DFT results

crystal  space group  functional  result
MnB4O7  Cmcm  r2SCAN+U  Mn-projected mean phonon frequency 205 cm⁻¹; B-projected mean phonon frequency 835 cm⁻¹; O-projected mean phonon frequency 607 cm⁻¹
K4PtAs2  No. 166  r2SCAN+rVV10  K-projected mean phonon frequency 102 cm⁻¹; Pt-projected mean phonon frequency 82 cm⁻¹; As-projected mean phonon frequency 124 cm⁻¹